r²SCAN predicts that ScHf4C5 (space group R-3m) has a bulk modulus of 223 GPa.
r²SCAN predicts that RbGaI3 (space group P2_1/c) has a bulk modulus of 8 GPa.